DFT results

CdZn2S3 (Cm), In substituting for Cd (site 2 of 2), 1 in 6 | HSE (remark: doubtful: the moment doesn't fit the electron count, so bands are partly filled on this k-mesh) | calculated widest gap near the Fermi level 2.099 eV | calculated gap between filled and empty levels 0.000 eV | net spin moment of the cell 0.750 μB | largest spin moment on one atom 0.234 μB